Simulation summary

- bare GaN(10-10) surface, Si atom (bonded to 3 C and Cl) of intact adsorbed SiMe3Cl, θ = 1.01 nm⁻²: HSE06 ΔSCF on r2SCAN+rVV10 geometries (remark: not checked against measurements; at best metastable, as a reacted form is lower) Si 2p3/2 core-electron binding energy shift (ΔCEBE) from the Si site with 3 C and one Cl as bonded neighbours in an isolated SiMe3Cl molecule -0.10 eV
- bare Ge(100) slab with p(2×2) dimer buckling, Si atom (in Cl5Si2; bonded to 3 Cl and Si) of reacted Si2Cl6 (split into Cl5Si2 (on Ge) and Cl (on Ge)), θ = 0.78 nm⁻²: HSE06 ΔSCF on r2SCAN+rVV10 geometries (remark: not checked against measurements; other products may be lower) Si 2p3/2 binding energy shift relative to Si bonded to 3 Cl and Si in gas-phase Si2Cl6 -1.62 eV
- Si3N4(10-10) (β phase, NH2: 4.5 nm⁻², NH: 4.5 nm⁻²), Si atom (bonded to 4 Cl, and to 2 N of the surface) of intact adsorbed SiCl4, θ = 0.76 nm⁻²: r2SCAN ΔSCF on r2SCAN+rVV10 geometries (remark: not checked against measurements) ΔEB(Si 2p3/2) relative to Si bound to 4 Cl in SiCl4(g) -3.32 eV, initial-state contribution to the silicon 2p3/2 chemical shift from silicon with 4 bonded chlorine neighbours in SiCl4 vapour -1.97 eV, final-state contribution to the Si 2p3/2 core-level shift relative to Si bonded to 4 Cl in gas-phase SiCl4 -1.35 eV
- F/Si(100)-(2×1) (1 ML, one F per dimer atom), Si atom (in C2H8NSi; bonded to 2 H and N, and to F of the surface) of reacted SiH3(NMe2) (split into C2H8FNSi (with F from the slab, with no bond to the surface) and H (on Si)), θ = 0.85 nm⁻²: HSE06 ΔSCF on r2SCAN+rVV10 geometries (remark: not checked against measurements; other products may be lower) core-level Si 2p3/2 binding-energy shift (relative to Si bonded to 3 H and N in gaseous SiH3(NMe2)) 0.70 eV
- Si0.5Ge0.5(100) slab with one Si-bound OH and one Ge-bound H per dimer, alternating between the two sides of the row, Si atom (in SiH3; bonded to 3 H, and to O of the surface) of the adsorbed product of the step O-H* + SiH3(NiPr2) → O-SiH3* + HNiPr2, θ = 0.82 nm⁻²: PBEsol ΔSCF on r2SCAN+rVV10 geometries (remark: not checked against measurements; one random arrangement of the alloy; the product may have lower forms) Si 2p3/2 core-level shift with respect to gaseous SiH3(NiPr2) (its Si bound to 3 H and N) -0.54 eV
- pristine (010) facet of β-phase Ga2O3, Si atom (in SiH3; bonded to 3 H, and to O of the surface) of reacted SiH4 (split into SiH3 (on O) and H (on Ga)), θ = 0.73 nm⁻²: r2SCAN ΔSCF on r2SCAN+rVV10 geometries (remark: not checked against measurements; the surface is metastable, as it has a lower form; other products may be lower) ΔEB(Si 2p3/2) relative to Si bound to 4 H in SiH4(g) 0.03 eV, initial-state contribution to the silicon 2p3/2 chemical shift from silicon with 4 bonded hydrogen neighbours in SiH4 vapour 1.49 eV, final-state contribution to the Si 2p3/2 core-level shift relative to Si bonded to 4 H in gas-phase SiH4 -1.46 eV